DFT results

With HSE06, on the structure from r2SCAN+U, we obtain for tetragonal FeInLi2O4 (I-4m2, no. 119) an ε_inf of 4.38.
Calculations on hexagonal AlInO3 (P6_3/mmc, no. 194) with Slack's formula on r2SCAN's elastic constants yield a κL (Slack, 300 K) of 14.57 W m-1 K-1.
Calculations on trigonal Te2Zr (P-3m1, no. 164) with vdW-DF-cx yield a mass per unit volume of 6.65 g/cm^3, a decomposition energy ΔEd (compound minus competing phases) of -44 meV/atom and a density of states at the Fermi level of 0.35 per eV per atom. Measurements on it find a density of 6.38 g/cm³.
With DFT (r2SCAN), we obtain for rhombohedral AsCdGaS (R3m, no. 160) a shear modulus G of 31 GPa and a modulus of elasticity in tension of 80 GPa.
With DFT (r2SCAN), we obtain for tetragonal PtSiSm (I4_1md, no. 109) a mass per unit volume of 9.96 g/cm^3, a decomposition energy ΔEd (compound minus competing phases) of -58 meV/atom and a density of states at the Fermi level of 0.62 per eV per atom.
With r2SCAN+rVV10, without spin-orbit coupling, over all directions, we obtain for orthorhombic Cs7I3O2 (Cmmm, no. 65) an electron effective mass of 0.47 m_e.
With r2SCAN+DMFT at 600 K with a fixed double counting, we obtain for hexagonal Co12Na2Si7 (P-6, no. 174) (remark: with mostly assumed scattering) a paramagnetic DMFT electronic thermal conductivity at 600 K of 8.3 W m-1 K-1.
Calculations on CaSiO3 (I41/a) with hybrid DFT (HSE06) yield a formation energy per atom of -3.0 eV/atom. In experiments on CaSiO3 (wollastonite, P-1), the formation enthalpy is -1633.2 kJ/mol, or -3.3853 eV/atom (298 K).